Co4WTi5 (P4/mmm) was studied in r2SCAN+rVV10, where its mean density of states in a window of roughly ±0.2 eV centred on EF equals 0.964 states/eV per atom.

Within r²SCAN, NiCo3Mn4 (I4/mmm) is found to have a mean density of states in a window of roughly ±0.2 eV centred on EF of 0.693 states/eV per atom, an electron spin polarization in an energy window around EF of 84.19 %, a largest atomic spin magnetic moment of 3.290 μ_B and a μ_orb of the most magnetic element of 0.013 μ_B.

Within LDA, Nb3TaAsP3 (Cm) (at 20 GPa) is found to have a mean density of states in a window of roughly ±0.2 eV centred on EF of 0.129 states/eV per atom.

Y2AsBi (P4/mmm) was studied in r2SCAN+rVV10, where its mean density of states in a window of roughly ±0.2 eV centred on EF equals 0.083 states/eV per atom.